{"compound": "Mn3Pt5", "space_group": "Cmmm, #65", "method": "DFT (r2SCAN)", "D(EF) [per eV per atom]": 0.43}
{"compound": "VMnSi", "space_group": "P-62m, #189", "method": "DFT (r2SCAN)", "D(EF) [per eV per atom]": 0.65}
{"compound": "Mn9Co7", "space_group": "Pm-3m", "method": "DFT (r2SCAN)", "D(EF) [per eV per atom]": 0.62}
{"compound": "Sc5AgAu4", "space_group": "P4/mmm", "method": "DFT (r2SCAN)", "D(EF) [per eV per atom]": 0.61}
{"compound": "KLi4Cu3F12", "space_group": "Im-3, #204", "method": "DFT (r2SCAN)", "D(EF) [per eV per atom]": 0.76}
{"compound": "HfTaNb4", "space_group": "C2/m, #12", "method": "DFT (r2SCAN)", "D(EF) [per eV per atom]": 1.58}
{"compound": "SrRh2Bi2", "space_group": "P21/m, #11", "method": "DFT (r2SCAN)", "D(EF) [per eV per atom]": 0.58}
{"compound": "W2Fe", "space_group": "I4/mcm, #140", "method": "DFT (r2SCAN)", "D(EF) [per eV per atom]": 0.65}
{"compound": "CsCl-type YSb", "space_group": "Pm-3m", "method": "r2SCAN+rVV10", "D(EF) [per eV per atom]": 0.52}
{"compound": "Sc4CSe3", "space_group": "I4/mmm", "method": "DFT (r2SCAN)", "D(EF) [per eV per atom]": 0.46}
{"compound": "SrMg2GeSi", "space_group": "I4mm, #107", "method": "DFT (r2SCAN)", "D(EF) [per eV per atom]": 0.22}
{"compound": "HgSn2As2", "space_group": "R-3m, #166", "method": "r2SCAN+rVV10", "D(EF) [per eV per atom]": 0.29}